Formula & Space group & Method & Result \\
\hline
InAgOS & P3m1 & PBE & electronic density of states near the Fermi level (within about 0.2 eV) 0.419 states/eV per atom; mean Fermi speed 2.786 10⁵ m/s \\
SnHf$_{2}$GeO$_{8}$ & Immm & PBEsol & lattice parameter a 6.242 angstrom; b lattice parameter 6.656 angstrom; c-axis lattice parameter 6.700 angstrom; ρ 8.070 g/cm3; ⟨d$_{NN}$⟩ 1.973 angstrom; shortest center-to-vertex distance in the Hf coordination polyhedron 2.040 angstrom \\